Within GGA-PBE, Bi1 Cs1 Fe1 I7 (R3m, #160) is found to have a calculated density of 4.27 g cm⁻³, an E_compound − E_competing phases of 32 meV atom⁻¹ and a cohesive energy of the solid of 2.31 eV atom⁻¹.

Ca1 Ni4 Si2 (I4/mcm, #140) was studied in r²SCAN, where its shear modulus of elasticity equals 43.8 GPa and its Young modulus equals 120 GPa.

Li1 Rh1 Zn2 (Fm-3m, #225) was studied in r²SCAN, where its magnetization M equals 0.0 μB/atom.

Within r2SCAN0, calcite-type AlBO3 (R-3c, #167) is found to have a theoretical VBM–CBM gap of 9.4 eV.